DFT results

r2SCAN run on Os₃Al₂Ge₃ (P4̄n2) finished: bulk modulus = 205 GPa
r2SCAN run on LiMg3Ti2B12 (P6mm) finished: volume = 9.1 Å³/atom